Simulation summary

Formula, Case, Functional, Remark, Change in adsorption energy relative to the clean surface (positive = weaker binding) [eV]
CH3CH2O(ad) on an Ir(111) slab preloaded with 1.9 C5H4Et groups per nm², 1.61 nm² cell, optB88-vdW//rev-vdW-DF2, the same calculation in rev-vdW-DF2 missed its lab check on clean surfaces; the clean surface's cell may differ in width, -0.01